Calculated properties

With r2SCAN meta-GGA, we obtain for Ir2Pd4Ge (space group P4/mmm) an enthalpy of formation of -0.02 eV/atom.
With r2SCAN meta-GGA, we obtain for the (331) surface of Heusler LiPd2Ga (space group Fm-3m) a WF of 3.93 eV.
Calculations on Ta2PtSe2 (space group I4/mmm) with r2SCAN+rVV10 yield a shear modulus μ of 37 GPa and an E of 97 GPa.
With r2SCAN+rVV10, we obtain for a (301)-oriented BeWO4 surface (space group I-4) a surface formation energy of 0.57 J/m^2.